DFT results

crystal, symmetry, system, method, remark, result, lab value
NbMoGa10, R-3, on the lattice of NbMoAl10, DFT (PBE), -, density of states within about 0.4 eV of the Fermi level 0.241 states/eV per atom, -
Ti₃V₃C₄Si₂, P3m1, -, AM05, -, density of states within about 0.4 eV of the Fermi level 0.449 states/eV per atom, -
Mn3Pt, P-4m2, -, r2SCAN meta-GGA, -, density of states within about 0.4 eV of the Fermi level 0.620 states/eV per atom; largest spin moment on one atom 3.493 μB, "Mn3Pt (Cu3Au type, Pm-3m): ordered moment 3 μB (for Mn, 77 K, atomically ordered)"
Hf₄Co₇Ge₆, Im3̄m, -, DFT (PBE), "doubtful: the average over energy may be far from the value at the Fermi level itself, and can even change the other way", density of states within about 0.4 eV of the Fermi level 0.445 states/eV per atom, -
Li₂CuMn₃O₈, R3̄m, -, DFT (PBE), doubtful, density of states within about 0.4 eV of the Fermi level 0.268 states/eV per atom; spin polarisation near the Fermi level 21.50 %; largest spin moment on one atom 2.395 μB, -
MoCr3O8, P2/m, "-2.4% uniaxial strain along [001], other dimensions held", DFT (PBEsol), -, "density of states within about 0.4 eV of the Fermi level 0.354 states/eV per atom; spin polarisation near the Fermi level 52.19 %; largest spin moment on one atom 2.280 μB; energy relative to the unstrained cell 6.236 meV/atom; uniaxial stress, positive in tension -7.881 GPa", -
TiTaW2Co12, Amm2, +1.5% biaxial strain in the (001) plane, r2SCAN meta-GGA, -, density of states within about 0.4 eV of the Fermi level 0.798 states/eV per atom, -
Sn₅SbAs₆, Cm, -, SCAN, -, density of states within about 0.4 eV of the Fermi level 0.369 states/eV per atom, -
Nb₅C₆, P6₃/mcm, using the Nb₅N₆ cell parameters, optB88-vdW, -, density of states within about 0.4 eV of the Fermi level 0.387 states/eV per atom, -
Hf2Ta3NbC6, Pm, -2% biaxial strain in the (001) plane, DFT (PBEsol), -, "density of states within about 0.4 eV of the Fermi level 0.283 states/eV per atom; energy relative to the unstrained cell 18.25 meV/atom; mean in-plane stress, positive in tension -13.04 GPa", -
Zn₆O₄SeS, P3̄m1, -, PBE+D3(BJ), -, density of states within about 0.4 eV of the Fermi level 0.092 states/eV per atom, -
TaMo, I4₁/amd, -, r2SCAN meta-GGA, -, density of states within about 0.4 eV of the Fermi level 0.803 states/eV per atom; energy relative to the Cmmm order 9.025 meV/atom, -
Ti (titanium), R3̄m, -, DFT-LDA, -, density of states within about 0.4 eV of the Fermi level 1.449 states/eV per atom, -
TaW₃S₇Se, P3m1, -, revTPSS, -, density of states within about 0.4 eV of the Fermi level 0.174 states/eV per atom, -
Cu₆FeGeS₈, F4̄3m, -, DFT-LDA, -, density of states within about 0.4 eV of the Fermi level 0.543 states/eV per atom; spin polarisation near the Fermi level 2.92 %; largest spin moment on one atom 2.216 μB, -
Ru₅Co, P3̄m1, -, DFT (PBE), -, density of states within about 0.4 eV of the Fermi level 0.980 states/eV per atom; spin polarisation near the Fermi level -5.36 %; largest spin moment on one atom 1.212 μB, -
MnPtGe, P6₃/mmc, spin-paired calculation, DFT (PBE), doubtful, density of states within about 0.4 eV of the Fermi level 1.585 states/eV per atom, -
Ca₃ZnCu₂O₆, P2/m, -, DFT (PBE), -, density of states within about 0.4 eV of the Fermi level 0.147 states/eV per atom, -
MoSTe, F4̄3m, -, WC, -, density of states within about 0.4 eV of the Fermi level 0.674 states/eV per atom, -
Ba₃Au₂, R3̄, -2% (0001) biaxial strain, DFT (PBEsol), -, "density of states within about 0.4 eV of the Fermi level 0.852 states/eV per atom; energy relative to the unstrained cell 2.745 meV/atom; mean in-plane stress, positive in tension -0.663 GPa", -
MgVPCl, P4/mmm, "-2.25% biaxial strain in the (001) plane, other dimensions held", DFT (PBE), doubtful, density of states within about 0.4 eV of the Fermi level 0.618 states/eV per atom, -
Ga₃Al₃NAs₅, Pm, uniaxially strained by +2.4% along [001], DFT (PBEsol), -, "density of states within about 0.4 eV of the Fermi level 0.039 states/eV per atom; energy relative to the unstrained cell 4.253 meV/atom; uniaxial stress, positive in tension 2.760 GPa", -
In₆GaTe₆Se, R3m, -1% (0001) biaxial strain, DFT (PBEsol), -, "density of states within about 0.4 eV of the Fermi level 0.397 states/eV per atom; mean in-plane stress, positive in tension -0.680 GPa", -
ordered Ta₀.₇₅Nb₀.₂₅SSe, P3m1, -, r2SCAN meta-GGA, doubtful, density of states within about 0.4 eV of the Fermi level 0.626 states/eV per atom, -
NaYIr₅Ag₅, Cmm2, under 9 GPa, DFT (PBEsol), -, density of states within about 0.4 eV of the Fermi level 0.613 states/eV per atom, -
Ta₄NbCr₃C₄, Pm, -, rev-vdW-DF2, -, density of states within about 0.4 eV of the Fermi level 0.568 states/eV per atom, -
ZrNbO4, C2/m, -, DFT (PBEsol), -, density of states within about 0.4 eV of the Fermi level 0.139 states/eV per atom, -
Mo₃ReS₈, P6̄m2, -1.2% (0001) biaxial strain, GFN1-xTB (tight binding), doubtful: it relaxed to a cell whose proportions differ from the given one's by over 8%, "density of states within about 0.4 eV of the Fermi level 0.215 states/eV per atom; energy relative to the unstrained cell 3.145 meV/atom; mean in-plane stress, positive in tension -2.377 GPa", -
K₂AgF₄ (potassium tetrafluoroargentate(II)), C2/m, -, DFT (PBE), doubtful, density of states within about 0.4 eV of the Fermi level 0.411 states/eV per atom, -
CuO (cupric oxide), P6₃/mmc, under 4.5 GPa, DFT (PBE), doubtful, density of states within about 0.4 eV of the Fermi level 0.940 states/eV per atom, -
CuIn₂O₄, Fd3̄m, -, r2SCAN meta-GGA, -, density of states within about 0.4 eV of the Fermi level 0.444 states/eV per atom; spin polarisation near the Fermi level -96.55 %; largest spin moment on one atom 0.640 μB, -
Ga₃B₃N₄P₂, P3m1, under 6 GPa, DFT-LDA, -, density of states within about 0.4 eV of the Fermi level 0.269 states/eV per atom, -